PtCuSn$_{2}$ (space group P-3m1) ((0001) biaxial strain, ε = -1.6%) was studied in DFT (PBEsol), where its DOS near E$_{F}$ (about ±0.2 eV) equals 0.335 states/eV per atom, its average v$_{F}$ equals 9.715 10⁵ m/s and its mean biaxial stress (tension positive) equals -2.675 GPa.
bismuth (space group P4/nmm) was studied in DFT (PBE), where its DOS near E$_{F}$ (about ±0.2 eV) equals 0.565 states/eV per atom.